Computed values

Q: What does PBEsol+SOC give for monoclinic Ce1 O4 W1 in #15?
A: The magnetic moment is 0.14 μB/atom.